DFT results

When a Sb–N defect pair (Sb_Sn–N_O) in rutile SnO₂ (ground-state structure at each charge state q) is calculated with HSE06 (remark: not checked against measurements), the hydrostatic strain-induced shift in formation energy for charge state q = 0 at ΔV/V = -1.5% is -10 meV, the hydrostatic strain-induced shift in formation energy for charge state q = 0 at ΔV/V = +1.5% is 9 meV, the change in defect formation energy at -2% biaxial strain in the (001) plane for charge state 0 is -10 meV, the change in defect formation energy at +2% biaxial strain in the (001) plane for charge state 0 is 2 meV, the formation energy change ΔE_form of the defect in charge state 0 (uniaxial stress ∥ [100], -1% strain) is 0 meV and the formation energy change ΔE_form of the defect in charge state 0 (uniaxial stress ∥ [100], +1% strain) is 1 meV. We ran HSE06 on a Ge–Cl defect pair (Ge_Al–Cl_O) in alpha-Al₂O₃ (ground-state structure at each charge state q) (remark: not checked against measurements) and found that its formation enthalpy change ΔH_f of the defect (q = -2, E_F = E_VBM) at -1.5% hydrostatic volumetric strain is 746 meV, its formation enthalpy change ΔH_f of the defect (q = -2, E_F = E_VBM) at +1.5% hydrostatic volumetric strain is -744 meV, its formation enthalpy change of the defect in charge state -2 with -2% equibiaxial strain in the (001) plane, Fermi energy at the valence-band edge is 1524 meV, its formation enthalpy change of the defect in charge state -2 with +2% equibiaxial strain in the (001) plane, Fermi energy at the valence-band edge is -1976 meV, its change in defect formation energy at -1% strain under uniaxial stress along [100] for charge state -2, most favorable orientation, Fermi level at the VBM is 208 meV and its change in defect formation energy at +1% strain under uniaxial stress along [100] for charge state -2, most favorable orientation, Fermi level at the VBM is -389 meV. When a Li–Cu defect pair (Liᵢ–Cu_Ga) in GaAs (ground-state structure at each charge state q) is calculated with HSE06, the hydrostatic strain-induced shift in formation energy for charge state q = 0 at ΔV/V = -1.5% is 10 meV, the hydrostatic strain-induced shift in formation energy for charge state q = 0 at ΔV/V = +1.5% is -11 meV, the strain-induced change in formation energy of the defect in charge state 0, most favourable orientation, (001) biaxial strain of -2% is -53 meV, the strain-induced change in formation energy of the defect in charge state 0, most favourable orientation, (001) biaxial strain of +2% is -106 meV, the strain-induced shift in formation energy for the lowest-energy defect orientation, uniaxial stress along [110], -1% strain, q = 0 is -40 meV and the strain-induced shift in formation energy for the lowest-energy defect orientation, uniaxial stress along [110], +1% strain, q = 0 is -26 meV. We ran HSE06 on a Sr–F defect pair (Sr_Hf–F_O) in monoclinic HfO₂ in P2₁/c, No. 14 (ground-state structure at each charge state q) (remark: not checked against measurements) and found that its formation enthalpy change ΔH_f of the defect (q = -1, E_F = E_VBM) at -1.5% hydrostatic volumetric strain is 257 meV, its formation enthalpy change ΔH_f of the defect (q = -1, E_F = E_VBM) at +1.5% hydrostatic volumetric strain is -258 meV, its formation enthalpy change of the defect in charge state -1 with -2% equibiaxial strain in the (001) plane, Fermi energy at the valence-band edge is 507 meV, its formation enthalpy change of the defect in charge state -1 with +2% equibiaxial strain in the (001) plane, Fermi energy at the valence-band edge is -487 meV, its formation energy relative to the unstrained crystal at -1% strain under [100] uniaxial stress, charge -1, Fermi energy at the valence band edge is 120 meV and its formation energy relative to the unstrained crystal at +1% strain under [100] uniaxial stress, charge -1, Fermi energy at the valence band edge is -128 meV.